## Y5Ge3 (P63/mcm), (11-22) surface
r2SCAN+rVV10 results
specific surface energy: 1.39 J/m²

## CaCuAs2O7 (P21/c, no. 14)
r2SCAN meta-GGA results
maximum on-site magnetic moment: 0.70 μ_B
μ_0M: 0.00 T
energy change from FM to the most stable non-FM ordering: -1 meV per magnetic atom